Calculated properties

the reaction SiH2I2* → SiH2I* + I* on Si-terminated C54-TiSi2(111) precovered with 3.9 (Cp) per nm², 1.82 nm² cell
functional: RPBE//rev-vdW-DF2
remark: the layer has a lower arrangement that the search missed; the barrier may be far too high, as the top wasn't joined to the reactant; any barrier to entering the layer is left out; no saddle, as the path falls straight to the products
E_max of the proposed path vs. gas-phase reactant: 2.25 eV

surface reaction SiH3CH3_ad → SiH2CH3_ad + H_ad on Si-terminated WSi2(112) (tetragonal phase) in the presence of 18.5 coadsorbed W per nm², 1.24 nm² surface supercell
functional: optB88-vdW//rev-vdW-DF2
remark: the same calculation in rev-vdW-DF2 missed its lab check on clean surfaces' barriers; the barrier may be far too high, as the path may not begin at the reactant's lowest pose; the layer is metastable; the barrier may be far too high, as the top wasn't joined to the reactant; no saddle, as the path falls straight to the products
E_max of the proposed path vs. gas-phase reactant: -2.22 eV

SiI3CH3* → SiI2CH3* + I* on Mo(110)
functional: optB88-vdW//rev-vdW-DF2
remark: the same calculation in rev-vdW-DF2 missed its lab check; it probably has a faster way to split; no saddle, as the path falls straight to the products; a reactant or product has no intact minimum; further bonds break past the saddle
E_max of the proposed path vs. gas-phase reactant: -1.13 eV

the reaction Al(C2H5)3* → Al(C2H5)2* + C2H5* on Al/Ir-terminated IrAl(110) precovered with 2.9 CH2CHCH2 per nm², 1.02 nm² cell
functional: rev-vdW-DF2
remark: this method missed its lab check on clean surfaces' barriers; the barrier may be too high, as the path starts above the reactants' lowest state; the layer rearranges into a higher form than its reference, and a lower one may exist; no saddle was found on the path
E_max of the proposed path vs. gas-phase reactant: 0.02 eV

reaction AlH3(N(CH3)3)* → AlH2(N(CH3)3)* + H* on Al-terminated γ-TiAl(110) precovered with 6.6 I per nm², 1.37 nm² surface supercell
functional: RPBE//rev-vdW-DF2
remark: the surface itself rearranges; the layer rearranges into a higher form than its reference, and a lower one may exist; may include a further rebuilding of the surface; any barrier to entering the layer is left out; no saddle was found on the path; the top lies below the separated reactants or products
E_max of the proposed path vs. gas-phase reactant: 0.46 eV

reaction Sc(Me-amd)Cp2* → Sc(Me-amd)(Cp)* + (Cp)* on Al/Sc-terminated Al3Sc(111) precovered with 6.9 H per nm², 2.03 nm² cell, Me-amd: N,N'-dimethylacetamidinate
functional: RPBE//rev-vdW-DF2
remark: the search may have missed a lower arrangement of the layer; the barrier may be far too high, as the top wasn't joined to the reactant; any barrier to entering the layer is left out; no saddle, as the path falls straight to the products
E_max of the proposed path vs. gas-phase reactant: 1.59 eV

the reaction Al(CH3)2Cl* → Al(CH3)2* + Cl* on Al-terminated Al3Ta(110) precovered with 17.9 Ta per nm², 1.4 nm² cell
functional: rev-vdW-DF2
remark: this method missed its lab check on clean surfaces' barriers; no saddle was found on the path
E_max of the proposed path vs. gas-phase reactant: -3.29 eV

reaction Ru(cod)(CO)3* → Ru(cod)(CO)2* + CO* on Ru(0001) precovered with 1.3 cod per nm², 1.59 nm² cell, cod: 1,5-cyclooctadiene
functional: rev-vdW-DF2
remark: this method missed its lab check on clean surfaces' barriers; no saddle, as the path falls straight to the products; the top lies below the separated reactants or products
E_max of the proposed path vs. gas-phase reactant: -4.20 eV